[r2SCAN] Zr4Ru (I4/m): bulk modulus B = 113 GPa